monoclinic HfO2 (space group P21/c), W on Hf's site next to a vacancy of O, on the O site with 4 Hf neighbours at a mean 2.20 Å, net spin 1 μB at charge +1 and 2 μB at charge 0 by DD-r2SCAN (remark: the host also self-traps holes; such values missed their lab check) → Eem for hole capture at q = 0 (vertical, if radiative) 3.21 eV, E_opt (vertical), hole photoionization to the valence band from charge +1 4.97 eV